DFT results

underdense amorphous InGaZnO4 of density 5.24 g/cm³, O atom (bonded to 1 In and 2 Ga at 1.86 to 2.11 Å), no defects, quench #1 by DFT-r2SCAN (remark: such values missed their lab check; a learned potential made the glass) -> quadrupole coupling C_Q of ¹⁷O 5.33 MHz, field-gradient asymmetry η 0.36